Calculated properties

Within r2SCAN-D4//ωB97X-D3(BJ), the gas-phase dissociative ionization e⁻ + AsMe2(NEtMe) → AsMe2⁺ + NEtMe + 2 e⁻ (remark: not checked against measurements) is found to have a reaction threshold energy from thermochemistry at 0 K of 10.08 eV.

the gas-phase dissociative electron attachment e⁻ + NbF5(OMe2) → NbF5⁻ + Me2O was studied in ωB97M-V//ωB97X-D3(BJ) (remark: not checked against measurements), where its reaction threshold energy from thermochemistry at 0 K equals -0.94 eV.

the gas-phase ion-pair formation e⁻ + BH(iPr)2 → BH(iPr)⁺ (rearranged) + iPr⁻ + e⁻ was studied in B2GP-PLYP-D3(BJ)//ωB97X-D3(BJ) (remark: not checked against measurements), where its reaction threshold energy from thermochemistry at 0 K equals 11.02 eV.

the gas-phase dissociative ionization e⁻ + SbMe2(tBu) → SbMe2 + tBu⁺ + 2 e⁻ was studied in r2SCAN-D4//ωB97X-D3(BJ) (remark: not checked against measurements), where its reaction threshold energy from thermochemistry at 0 K equals 8.63 eV.

Within ωB97M-V//ωB97X-D3(BJ), the gas-phase ion-pair formation e⁻ + Co(CO)2(NO)(py) → Co(CO)(NO)(py)⁻ + CO⁺ + e⁻ (py: pyridine) (remark: not checked against measurements; the double hybrid and the other functionals disagree; spin-contaminated) is found to have a reaction threshold energy from thermochemistry at 0 K of 14.33 eV.

the gas-phase dissociative ionization e⁻ + VHEt3 → VEt3 + H⁺ + 2 e⁻ was studied in B2GP-PLYP-D3(BJ)//ωB97X-D3(BJ) (remark: not checked against measurements), where its reaction threshold energy from thermochemistry at 0 K equals 15.84 eV.

the gas-phase dissociative electron attachment e⁻ + Sb(OH)(OiPr)2 → Sb(OiPr)2⁻ + OH was studied in B2GP-PLYP-D3(BJ)//ωB97X-D3(BJ) (remark: not checked against measurements), where its reaction threshold energy from thermochemistry at 0 K equals 2.61 eV.

Within PBE0-D3(BJ)//ωB97X-D3(BJ), the gas-phase dissociative electron attachment e⁻ + Hf(OMe)4(thf) → Hf(OMe)4⁻ + THF (thf: tetrahydrofuran) (remark: not checked against measurements) is found to have a reaction threshold energy from thermochemistry at 0 K of 1.18 eV.

the gas-phase dissociative ionization e⁻ + P(SiMe3)Cl2 → PCl2 + SiMe3⁺ + 2 e⁻ was studied in PBE0-D3(BJ)//ωB97X-D3(BJ) (remark: not checked against measurements), where its reaction threshold energy from thermochemistry at 0 K equals 9.04 eV.

the gas-phase dissociative ionization e⁻ + MnCp(CO)2(NH3) → Mn(CO)2(NH3)⁺ + Cp + 2 e⁻ was studied in r2SCAN-D4//ωB97X-D3(BJ) (remark: not checked against measurements), where its reaction threshold energy from thermochemistry at 0 K equals 10.12 eV.

the gas-phase dissociative ionization e⁻ + Y(NH2)(OiPr)2 → Y(NH2)(OiPr)⁺ + OiPr + 2 e⁻ was studied in PBE0-D3(BJ)//ωB97X-D3(BJ) (remark: not checked against measurements), where its reaction threshold energy from thermochemistry at 0 K equals 10.04 eV.

Within CCSD(T)//ωB97X-D3(BJ), the gas-phase dissociative ionization e⁻ + CoCl2(SMe2) → CoCl2⁺ + Me2S + 2 e⁻ (remark: not checked against measurements) is found to have a reaction threshold energy from thermochemistry at 0 K of 11.62 eV.

the gas-phase dissociative ionization e⁻ + Te(OiPr)2 → Te(OiPr)⁺ + OiPr + 2 e⁻ was studied in PBE0-D3(BJ)//ωB97X-D3(BJ) (remark: not checked against measurements), where its reaction threshold energy from thermochemistry at 0 K equals 10.31 eV.

Within B2GP-PLYP-D3(BJ)//ωB97X-D3(BJ), F⁻ loss from gaseous WF6(thf) upon electron attachment to leave WF5(thf) (thf: tetrahydrofuran) (remark: not checked against measurements) is found to have a reaction threshold energy from thermochemistry at 0 K of 0.38 eV.

Within CCSD(T)//ωB97X-D3(BJ), the gas-phase dissociative electron attachment e⁻ + Si(OH)(OMe)3 → Si(OMe)3⁻ + OH (remark: not checked against measurements) is found to have a reaction threshold energy from thermochemistry at 0 K of 4.51 eV.

the gas-phase dissociative ionization e⁻ + SbCl3(SMe2) → SbCl3 + Me2S⁺ + 2 e⁻ was studied in B2GP-PLYP-D3(BJ)//ωB97X-D3(BJ) (remark: not checked against measurements), where its reaction threshold energy from thermochemistry at 0 K equals 8.97 eV.

Within PBE0-D3(BJ)//ωB97X-D3(BJ), the gas-phase dissociative ionization e⁻ + LaCp2Br → LaCp2⁺ + Br + 2 e⁻ (remark: not checked against measurements) is found to have a reaction threshold energy from thermochemistry at 0 K of 9.33 eV.

Within ωB97M-V//ωB97X-D3(BJ), the gas-phase dissociative electron attachment e⁻ + CoCp(thf) → CoCp⁻ + THF (thf: tetrahydrofuran) (remark: not checked against measurements; a structure keeps a stray imaginary mode) is found to have a reaction threshold energy from thermochemistry at 0 K of 0.40 eV.

the gas-phase dissociative ionization e⁻ + Hf(OMe)4(thf) → Hf(OMe)4⁺ + THF + 2 e⁻ (thf: tetrahydrofuran) was studied in PBE0-D3(BJ)//ωB97X-D3(BJ) (remark: not checked against measurements), where its reaction threshold energy from thermochemistry at 0 K equals 9.41 eV.

Within CCSD(T)//ωB97X-D3(BJ), the gas-phase dissociative electron attachment e⁻ + PH(NEtMe)2 → PH(NEtMe) + NEtMe⁻ (remark: not checked against measurements) is found to have a reaction threshold energy from thermochemistry at 0 K of 2.26 eV.

the gas-phase dissociative ionization e⁻ + Ti(NH2)(NMe2) → Ti(NH2) + NMe2⁺ (rearranged) + 2 e⁻ was studied in B2GP-PLYP-D3(BJ)//ωB97X-D3(BJ) (remark: not checked against measurements; a structure keeps a stray imaginary mode), where its reaction threshold energy from thermochemistry at 0 K equals 9.35 eV.

Within PBE0-D3(BJ)//ωB97X-D3(BJ), the gas-phase dissociative electron attachment e⁻ + BMe2(acac) → BMe(acac)⁻ + CH3 (acac: acetylacetonato) (remark: not checked against measurements) is found to have a reaction threshold energy from thermochemistry at 0 K of 2.35 eV.

the gas-phase dissociative ionization e⁻ + Cr(CO)4(PMe3) → Cr(CO)4 + PMe3⁺ + 2 e⁻ was studied in ωB97M-V//ωB97X-D3(BJ) (remark: not checked against measurements), where its reaction threshold energy from thermochemistry at 0 K equals 9.60 eV.

Within r2SCAN-D4//ωB97X-D3(BJ), the gas-phase dissociative ionization e⁻ + Sc(NHMe)3 → Sc(NHMe)2 + NHMe⁺ (rearranged) + 2 e⁻ (remark: not checked against measurements) is found to have a reaction threshold energy from thermochemistry at 0 K of 10.00 eV.